Computed values

formula  case  theory  remark  mean ICOHP per H–C bond, added H with 1 C neighbours [eV]  ICOBI-derived mean bond order of H–C bonds formed by added H having 1 C in the first coordination shell
4H-SiC(0001), with one H on each top Si atom, after adsorbing 2.0 HF per nm²  0.98 nm² cell  r²SCAN+rVV10  a rebuilt layer, which a real surface needn't reach; from a provisional projection; on the hexagonally stacked one of this polytype's two terraces  -9.13  0.89